Simulation summary

- 4H-silicon carbide, complex of a silicon-site vacancy and fluorine on the carbon site (V_Si–F_C), 4H polytype, charge 0, spin 1/2, on the hexagonal site of C and the quasi-cubic site of Si, about C1 symmetry, nucleus: C with 3 Si at 1.83 Å, with the most spin: HSE06 principal ¹³C hyperfine coupling constant of smallest magnitude 59.5 MHz, principal ¹³C hyperfine coupling constant of intermediate magnitude 59.7 MHz, largest-magnitude principal value of the ¹³C hyperfine tensor 223 MHz, core polarisation term of the ¹³C isotropic HFCC -62.1 MHz
- C (Fd-3m), Mg on C's site, charge 0, spin 1, about C3v symmetry, nucleus: C with 4 C at 1.48 to 1.56 Å, 1.48 Å from the atom with the most spin, mean of 3 alike: HSE06 principal ¹³C hyperfine coupling constant of smallest magnitude -6.29 MHz, principal ¹³C hyperfine coupling constant of intermediate magnitude -8.83 MHz, largest-magnitude principal value of the ¹³C hyperfine tensor -9.34 MHz, core polarisation term of the ¹³C isotropic HFCC 0.36 MHz